Calculated properties

formula, system, functional, remark, result
Si_Ti-doped TiO₂ anatase (I41/amd) at 1.56% Ti-site occupancy (4.6×10^20 cm^-3), "periodic array of neutral dopants, at the undoped r2SCAN lattice, no spin-orbit coupling", LAK on r2SCAN geometries, not checked against measurements, "VBM shift upon doping, with host-core alignment 0.013 eV; retained spectral weight at the valence band maximum (VBM) 98 %; Si-projected weight of the valence-band edge 0.0 %; energy shift of the bottom of the conduction band on doping, with the cores of the host atoms lined up 0.019 eV; spectral weight retained by the conduction band edge 98 %; silicon character of the conduction band edge 0.0 %"
SiGe (F-43m) with 6.25% of the Si atoms replaced by Cd (1.5×10²¹ cm⁻³), "ordered alloy, periodic array of neutral dopants, at the undoped r2SCAN lattice, no spin-orbit coupling", HSE06 on r2SCAN geometries, not checked against measurements, "VBM shift upon doping, with host-core alignment 0.566 eV; retained spectral weight at the valence band maximum (VBM) 70 %; Cd-projected weight of the valence-band edge 9.9 %; energy shift of the bottom of the conduction band on doping, with the cores of the host atoms lined up 0.140 eV; spectral weight retained by the conduction band edge 95 %; cadmium character of the conduction band edge 2.4 %"